Calculated properties

r2SCAN ΔSCF on r2SCAN+rVV10 geometries gives a surface Al atom (bonded to F and 3 N; 1.7 Å below the adsorbate-free surface's top heavy atom; one of 2 alike) beside intact adsorbed SiCl4 on (0001) surface of AlN with three fluorine atoms for every four outermost aluminum atoms (coverage 1.00 per nm²) (remark: its lab check passed, but had no case like this; the slab has an unscreened polarization field; at best metastable, as a reacted form is lower; a bond of the surface opens) a relaxation contribution to the Al 2p3/2 chemical shift with respect to the substrate peak of 0.41 eV.